Simulation summary

## Ca4CN4 in Pnma
DFT (r2SCAN) results
distance to the next valence band: 0.00 eV

## PtCs2ICl3 in Amm2
r²SCAN+rVV10 results
distance to the next valence band: 0.17 eV

## Li2AgIBr2 in Cmc21
r²SCAN+rVV10 results
distance to the next valence band: 0.00 eV

## KBrF2 in R-3m
DFT (r2SCAN) results
distance to the next valence band: 0.00 eV

## ErHBrCl in P-3m1
r²SCAN+rVV10 results
distance to the next valence band: 0.23 eV

## CaSnB2S6 in R-3
DFT (r2SCAN) results
distance to the next valence band: 0.00 eV

## C10H10ClN3O2S in P-1
r²SCAN+rVV10 results
distance to the next valence band: 0.02 eV

## elpasolite AlKCs2F6
DFT (r2SCAN) results
distance to the next valence band: 0.00 eV